Computed values

Calculations on wolframite indium orthotantalate (-2% uniaxial strain along [100]) with PET-OMat-S (machine-learned potential) yield a strain-induced change in total energy of 2.048 meV/atom and an applied uniaxial stress (σ > 0 for tension) of -2.588 GPa.